DFT results

With PBEsol, we obtain for LaNiZn (P-62m, No. 189) an electronic density of states near the Fermi level (within about 0.2 eV) of 0.717 states/eV per atom.

With WC, we obtain for AgCuCoSn (F-43m, No. 216) (under 7.5 GPa) a calculated band-gap energy of 0.00 eV.

Calculations on ScInGa2N4 (Pm, No. 6) (under uniaxial strain of +3% in the [100] direction) with HSE06 yield a calculated band-gap energy of 2.39 eV.

Calculations on W2MoGeSi5 (Cm, No. 8) with PBEsol yield a calculated band-gap energy of 0.00 eV.

With PBEsol, we obtain for hexagonal K3Bi (P63/mmc, No. 194) a bulk modulus B of 12 GPa.

Calculations on a sheet of HfTiAs2Br2 (+1% biaxial strain in its plane) with PBE+U (remark: doubtful) yield an ionisation energy of 5.13 eV.

Calculations on InGaSeS (P3m1, No. 156) (under 4 GPa) with PBE+D3(BJ) yield a cell length a of 3.717 Å, a c-axis lattice parameter of 15.40 Å, a ρ of 5.329 g cm⁻³, an average nearest-neighbor distance of 2.471 Å, a distance from indium to the closest atom in its first coordination shell of 2.486 Å and a distance from indium to the furthest atom in its first coordination sphere of 2.580 Å.

With PET-OMat-S (machine-learned potential), we obtain for Cr4MoN5 (P-6m2) an elastic stiffness c44 of 119.0 GPa.